First-principles data

At the r2SCAN level, orthorhombic VCo3Se2S2 (Cmm2, no. 35) shows a net moment of 0.0 μB per atom. At the r2SCAN level, Ni2AgGa (P4/mmm) shows an electrons per atom (filled shells, Ga 4p) of 2.4 and a band centre from the Fermi level (filled shells, Ga 4p) of -4.08 eV. According to r2SCAN, Hf2ZrAg (P4/mmm) has a nearest neighbours (Hf–Ag) of 2.99 Å and a nearest neighbours (Hf–Zr) of 3.13 Å. At the HSE06 level, monoclinic TiSrKBr6 (Cc, no. 9) shows a theoretical band gap of 2.6 eV.